Computed values

Q: What does rev-vdW-DF2 give for the Ru_Mo defect 2.4 Å beneath the Si-terminated (110) surface of Mo₃Si?
A: The height of Ru above the clean surface's top atoms is -2.42 Å, the displacement of Ru from the lattice site is 0.05 Å, the distance from Ru to the nearest Si is 2.47 Å, the distance from Ru to the nearest Mo is 2.51 Å, the Bader charge of Ru is -0.62 e and the largest displacement of a host atom is 0.12 Å.

Task: estimate the rev-vdW-DF2 result for Ru in place of one Si atom in the top plane of the Co/Si-terminated CoSi2(110) surface (remark: metastable, as a structure with a displaced host atom lies lower).
Answer: height of Ru above the clean surface's top atoms 0.08 Å, displacement of Ru from the lattice site 0.14 Å, distance from Ru to the nearest Co 2.38 Å, distance from Ru to the nearest Si 2.43 Å, Bader charge of Ru -0.22 e and largest displacement of a host atom 0.33 Å

Q: What does rev-vdW-DF2 give for substitutional Ru on one Si site 4.5 Å below the Si-terminated IrSi(011) surface (axes b < a < c) (remark: a whole plane shifted sideways, so it may depend on the slab's size)?
A: The height of Ru above the clean surface's top atoms is -4.46 Å, the displacement of Ru from the lattice site is 0.52 Å, the distance from Ru to the nearest Ir is 2.45 Å, the distance from Ru to the nearest Si is 2.75 Å, the Bader charge of Ru is 0.26 e and the largest displacement of a host atom is 0.61 Å.

Task: estimate the rev-vdW-DF2 result for Ru substituting for one W atom at a depth of 4.4 Å in W(110).
Answer: height of Ru above the clean surface's top atoms -4.42 Å, displacement of Ru from the lattice site 0.00 Å, distance from Ru to the nearest W 2.76 Å, Bader charge of Ru -0.65 e and largest displacement of a host atom 0.04 Å

Task: estimate the rev-vdW-DF2 result for Ru substituting for one Ti atom at a depth of 4.5 Å in Ti(0001) (remark: magnetic, but relaxed without spin).
Answer: height of Ru above the clean surface's top atoms -4.56 Å, displacement of Ru from the lattice site 0.53 Å, distance from Ru to the nearest Ti 2.60 Å, Bader charge of Ru -2.11 e and largest displacement of a host atom 0.45 Å

Task: estimate the rev-vdW-DF2 result for substitutional Ru at a top-layer Si site of the Si-terminated NiSi₂(111) surface (Ru relaxes off the site).
Answer: height of Ru above the clean surface's top atoms -2.28 Å, displacement of Ru from the lattice site 2.28 Å, distance from Ru to the nearest Si 2.41 Å, distance from Ru to the nearest Ni 2.71 Å, Bader charge of Ru -0.66 e and largest displacement of a host atom 0.21 Å

Task: estimate the rev-vdW-DF2 result for Ru substituting for one Si atom at a depth of 0.5 Å in Si-terminated tetragonal WSi₂(112).
Answer: height of Ru above the clean surface's top atoms -0.19 Å, displacement of Ru from the lattice site 0.35 Å, distance from Ru to the nearest Si 2.35 Å, distance from Ru to the nearest W 2.71 Å, Bader charge of Ru -0.69 e and largest displacement of a host atom 0.42 Å

Task: estimate the rev-vdW-DF2 result for Ru in place of one Si atom in the top plane of the Si-terminated MnP-type RhSi(011) surface (axes b < a < c).
Answer: height of Ru above the clean surface's top atoms 0.37 Å, displacement of Ru from the lattice site 0.49 Å, distance from Ru to the nearest Si 2.39 Å, distance from Ru to the nearest Rh 2.52 Å, Bader charge of Ru -0.08 e and largest displacement of a host atom 0.18 Å